{"compound": "P4/nmm SnO(001) on Cmcm InPO4(011)", "method": "r²SCAN+rVV10 with HSE06 band edges", "valence band step from InPO₄ to SnO [eV]": 3.83, "conduction band step from InPO₄ to SnO [eV]": -0.452}
{"compound": "I-42d CdSnAs2(101) on P42/mnm SnO2(110)", "method": "r²SCAN+rVV10 with HSE06 band edges", "valence band step from SnO₂ to CdSnAs₂ [eV]": 3.05, "conduction band step from SnO₂ to CdSnAs₂ [eV]": 0.392}
{"compound": "trigonal ZrSe₂(0001) on a rhombohedral MgAl₂Se₄(0001) substrate", "method": "r²SCAN+rVV10 with HSE06 band edges", "valence band step from MgAl₂Se₄ to ZrSe₂ [eV]": -0.459, "conduction band step from MgAl₂Se₄ to ZrSe₂ [eV]": -1.57}
{"compound": "Fm-3m LiCl(100) on Ibam Ba2ZnBi2(010)", "method": "r²SCAN+rVV10 with HSE06 band edges", "valence band step from Ba₂ZnBi₂ to LiCl [eV]": -5.73, "conduction band step from Ba₂ZnBi₂ to LiCl [eV]": 2.14}
{"compound": "Pa-3 PtP2(100) on I4/mmm Ba2ZnN2(001)", "method": "r²SCAN+rVV10 with HSE06 band edges", "valence band step from Ba₂ZnN₂ to PtP₂ [eV]": 0.00276, "conduction band step from Ba₂ZnN₂ to PtP₂ [eV]": 0.576}
{"compound": "F-43m GaAs(110) on P42/mnm GeO2(110)", "method": "r²SCAN+rVV10 with HSE06 band edges", "valence band step from GeO₂ to GaAs [eV]": 2.60, "conduction band step from GeO₂ to GaAs [eV]": 0.156}
{"compound": "orthorhombic SrCaSi(001) on a rhombohedral Al₂O₃(0001) substrate", "method": "r²SCAN+rVV10 with HSE06 band edges", "valence band step from Al₂O₃ to SrCaSi [eV]": 6.13, "conduction band step from Al₂O₃ to SrCaSi [eV]": -1.23}
{"compound": "Amm2 BaTiO3(100) on F-43m InP(100), fit 2", "method": "r²SCAN+rVV10 with HSE06 band edges", "valence band step from InP to BaTiO₃ [eV]": -2.07, "conduction band step from InP to BaTiO₃ [eV]": 0.0663}